First-principles data

formula & system & functional & remark & log10 of the rate constant in cm³ molecule⁻¹ s⁻¹ (100 °C, high-pressure limit) & log10 of the rate constant in cm³ molecule⁻¹ s⁻¹ (200 °C, high-pressure limit) & log10 of the rate constant in cm³ molecule⁻¹ s⁻¹ (300 °C, high-pressure limit) & log10 of the rate constant in cm³ molecule⁻¹ s⁻¹ (400 °C, high-pressure limit) \\
\hline
the gas-phase ligand exchange TiCl4 + SiH2Cl2 → TiHCl3 + SiHCl3 & - & transition-state theory with Eckart tunneling on r2SCAN-D4//ωB97X-D3(BJ) & not checked against measurements; part of the path wasn't followed, so the barrier may be higher & -29.5 & -26.4 & -24.3 & -22.8 \\
the gas-phase ligand exchange AlH(CH3)2 + SiH2Cl2 → AlH(CH3)Cl + SiH2ClCH3 & - & transition-state theory with Eckart tunneling on PW6B95-D3(BJ)//ωB97X-D3(BJ) & not checked against measurements & -23.7 & -21.9 & -20.7 & -19.8 \\
gas-phase reaction Ru(chd)(CO)2 + Si(OH)3(Si(OH)3) → Ru(Si(OH)3)2(chd)(CO)2 & second reactant: a molecular model of an oxygen vacancy, which is an Si-Si bond; surface modeled: silica; chd: 1,3-cyclohexadiene & transition-state theory with Eckart tunneling on PBE0-D3(BJ)//ωB97X-D3(BJ) & not checked against measurements; overstated, as the saddle lies below the reactants & -15.0 & -15.5 & -15.7 & -15.9 \\
the gas-phase insertion SiH2(CH3)2 + SiH2 → CH3SiH(CH3)SiH3 & - & transition-state theory with Eckart tunneling on r2SCAN-D4//ωB97X-D3(BJ) & the same calculation in ωB97M-V missed its lab check on rates; in ωB97M-V at 300 °C it's limited by collisions, so only an upper bound; a lower saddle may exist; overstated, as the saddle lies below the reactants; may be far slower at low pressure & -9.3 & -9.3 & -9.2 & -9.2 \\
gas-phase ligand-exchange reaction MoOCl4 + AlH3 → MoH(O)Cl3 + AlH2Cl & - & transition-state theory with Eckart tunneling on PW6B95-D3(BJ)//ωB97X-D3(BJ) (ωB97X-V for some structures) & not checked against measurements; in ωB97M-V at 300 °C it's limited by collisions, so only an upper bound; overstated, as the saddle lies below the reactants & -9.4 & -9.3 & -9.3 & -9.2 \\
gas-phase abstraction pathway from GaF3 + H to GaF2 + HF & - & transition-state theory with Eckart tunneling on PW6B95-D3(BJ)//ωB97X-D3(BJ) & - & -13.3 & -12.7 & -12.2 & -11.9 \\
gas-phase ligand exchange RuCp2 + AlCl3 → RuCpCl + AlCpCl2 & - & transition-state theory with Eckart tunneling on PBE0-D3(BJ)//ωB97X-D3(BJ) & not checked against measurements; in ωB97M-V at 300 °C it's limited by the products' separation, so only an upper bound & -39.2 & -32.1 & -27.5 & -24.3 \\
gas-phase silylation reaction RhCl(PF3)2 + SiH2Cl2 → Rh(SiHCl2)(PF3)2 + HCl & - & transition-state theory with Eckart tunneling on PBE0-D3(BJ)//ωB97X-D3(BJ) & not checked against measurements; overstated, as the saddle lies below the reactants & -13.4 & -13.3 & -13.5 & -13.7 \\
gas-phase reaction HfCpCl3 + cyclo[CH2SiH2CH2SiH2] → Hf(CH2SiH2CH2SiH2(cyclo[CHCHCHCHCH]))Cl3 & second reactant: a molecular model of a carbosilane ring of two Si; surface modeled: a low-k organosilicate & transition-state theory with Eckart tunneling on r2SCAN-D4//ωB97X-D3(BJ) & not checked against measurements; another of the model's groups binds in the highest saddle, which may lie too low & -44.5 & -38.5 & -34.6 & -31.8 \\
the gas-phase protolysis TiBr4 + HI → TiBr3I + HBr & - & transition-state theory with Eckart tunneling on PBE0-D3(BJ)//ωB97X-D3(BJ) & the same calculation in ωB97M-V missed its lab check on rates & -19.4 & -17.8 & -16.8 & -16.0 \\
gas-phase reaction CH3C(O)OH + cyclo[OSiH2OSiH2OSiH2OSiH2] → CH3C(O)OSiH2OSiH2OSiH2OSiH2OH & second reactant: a molecular model of a siloxane ring of four Si; surface modeled: silica & transition-state theory with Eckart tunneling on r2SCAN-D4//ωB97X-D3(BJ) & not checked against measurements & -21.6 & -20.3 & -19.5 & -18.8 \\
gas-phase reaction Hf(CH3)2Cp2 + cyclo[NHSiH2NHSiH2] → Hf(NHSiH2NHSiH2(cyclo[CHCHCHCHCH]))(CH3)2Cp & second reactant: a molecular model of a silazane ring of two Si; surface modeled: silicon nitride & transition-state theory with Eckart tunneling on r2SCAN-D4//ωB97X-D3(BJ) & not checked against measurements; another of the model's groups binds in the highest saddle, which may lie too low; a structure keeps a stray imaginary mode; part of the path wasn't followed, so the barrier may be higher & -27.9 & -25.5 & -23.9 & -22.7 \\